DFT results

amorphous SiO₂ surface with OH at an areal density of 4.1 nm⁻², O atom (in C4H10OSi; bonded to C and Si; accepting an H bond from O) of the adsorbed product of the step O-H* + O-Si(nPr)(OMe)2* → (O)2Si(nPr)(OMe)* + MeOH (earlier: Si(nPr)(OMe)3 binds at O-H and loses OMe as MeOH), surface concentration Γ = 0.69 nm⁻² / r2SCAN+rVV10 (remark: one small patch, and a learned potential made the glass; the surface is metastable, as it has a lower form; the product may have lower forms) / bond length O-C: 1.44 Å / bond length O-Si: 1.63 Å / hydrogen-bond length from H to its acceptor (accepted from O): 2.00 Å / height above the adsorbate-free surface's top heavy atom: 0.7 Å